Simulation summary

copper dialuminide (CuAl2) (I4/mcm, No. 140), free-standing 0.99 nm thick (110) film, 9 atomic layers, both faces Al-terminated and cut 1.35 Å above the next Al layer, with 4.9 O atoms/nm² adsorbed in an ordered layer on the top face, 300 K, current along [1-1-1] by r²SCAN (remark: not checked against measurements) → ballistic conductance per unit width at E − E_F = -0.2 eV 7.00 G₀/nm, ballistic conductance per unit width at E − E_F = -0.1 eV 7.50 G₀/nm, ballistic conductance per unit width at E − E_F = +0.1 eV 7.21 G₀/nm, ballistic conductance per unit width at E − E_F = +0.2 eV 6.92 G₀/nm